W4S7Se (Cm, monoclinic) by MACE-MPA-0+D3(BJ) (machine-learned potential) → volume 18 Å³ per atom